hybrid DFT (HSE06) predicts that Fe-doped wurtzite AlN with Fe on 25% of cation sites (zero pressure, one Al36Fe12N48 SQS) (remark: the same calculation in r2SCAN+rVV10 missed its lab check; an electronic state is unsure) has an ε∞ (E ⊥ c) of 4.90 and a high-frequency relative permittivity ε∞ along c of 5.16.